* TiN (100), bare, reaction Mo(CO)6 → Mo(CO)5* + CO* at a full inhibitor layer of isopropanol (bound by iPrOH → C3H7O* + ½ H2; 5.0 per nm²), 1.78 nm² surface unit cell, gas-phase pressure of 10 Pa: transition-state theory on r2SCAN+rVV10 (remark: not checked against measurements; from a constrained structure, not a true saddle; its electronic state is in doubt; the inhibitors move aside, over an unknown barrier; with estimated vibrations) log10 of the first-order pre-exponential factor for reaction of the adsorbed species in s⁻¹ at 250 °C 10.6